Calculated properties

adsorbed CH3 on Al-terminated NiAl(100) | optB88-vdW//rev-vdW-DF2 (remark: the same calculation in rev-vdW-DF2 missed its lab check) | adsorption energy (negative if bound) -2.72 eV | formation energy (against CH4(g) and H2(g)) -0.31 eV
atomic F adsorbed on Si-terminated Mo3Si(110) precovered with 17.7 F per nm², 1.35 nm² cell | RPBE//rev-vdW-DF2 (remark: the same calculation in rev-vdW-DF2 missed its lab check on clean surfaces; the surface itself rearranges; the layer rearranges into a higher form than its reference, and a lower one may exist) | adsorption energy (negative if bound) -3.24 eV | change in adsorption energy from the clean surface (positive if weaker) 1.45 eV
atomic N on the (101) surface of α-cristobalite SiO2 covered with 4.9 NH2 per nm², coverage 0.61 per nm² | rev-vdW-DF2//r2SCAN+rVV10 (remark: not checked against measurements; the surface is metastable, as it has a lower form; at best metastable, as a reacted form is lower in r2SCAN+rVV10) | adsorption energy (negative if bound) -0.64 eV | adsorption energy (against half a free N2 molecule) 4.52 eV
Rh(Me-amd)(CO)2 adsorbed on Rh(111) precovered with 10.2 O per nm², 1.57 nm² cell, Me-amd: N,N'-dimethylacetamidinate | rev-vdW-DF2 (remark: this method missed its lab check on clean surfaces) | adsorption energy (negative if bound) -1.79 eV